According to DFT-PBEsol, Mo substituting for Si at the (211) twin boundary in C11b MoSi2 (one antisite atom per 0.85 nm²) (remark: not checked against measurements) has a min E_seg vs. substitutional solute in bulk MoSi₂ (E_seg < 0: segregation favored) of -3.13 eV.
At the DFT-r2SCAN level, Mo substituting for Si at the coincidence interface of tetragonal MoSi2(110) with β-Si3N4(0001) (substituting on the most open Si site, one antisite atom per 0.53 nm², matched at 3:1 surface cells, rotated by 29.9°, Si3N4 strained by 3.1% and 2.8%) (remark: not checked against measurements; an idealized interface, with no sites tried inside the Si3N4; the antisite atom relaxes over 1 Å off that site) shows a segregation energy from substitutional solution in the MoSi₂ bulk (negative when the solute is bound) of -2.67 eV.
According to DFT-PBEsol, Mo substituting for Si at the metastable form of the coincidence interface of tetragonal MoSi2(110) with O-terminated α-quartz SiO2(0001) (one antisite atom per 1.59 nm², matched at 9:7 surface cells, rotated by 19°, SiO2 strained by 4.4% and 4%) (remark: not checked against measurements; an idealized interface, with no sites tried inside the SiO2; the partner has distorted; the clean interface may be only metastable) has a min E_seg vs. substitutional solute in bulk MoSi₂ (E_seg < 0: segregation favored) of -3.12 eV.
According to DFT-r2SCAN, P-for-Mo substitution at the CSL interface of tetragonal MoSi₂(110) and WC-type TaN(0001) (Ta-terminated) (substituting for Mo 0.5 Å from the interface plane, one solute atom per 0.71 nm², matched at 4:9 surface cells, rotated by 0.1°, TaN strained by 2.8% and 2.5%) (remark: not checked against measurements; an idealized interface, with no sites tried inside the TaN; the solute relaxes over 1 Å off that site) has a segregation energy from substitutional solution in the MoSi₂ bulk (negative when the solute is bound) of -2.53 eV.
At the DFT-r2SCAN level, B replacing Si at the coincidence heterointerface of the tetragonal polymorph of MoSi₂, (110) face, and the Ti-terminated (111) face of TiN (one solute atom per 0.71 nm², matched at 4:9 surface cells, rotated by 0.1°, TiN strained by 0.9% and 0.6%) (remark: not checked against measurements; an idealized interface, with no sites tried inside the TiN) shows a min E_seg vs. substitutional solute in bulk MoSi₂ (E_seg < 0: segregation favored) of -0.96 eV.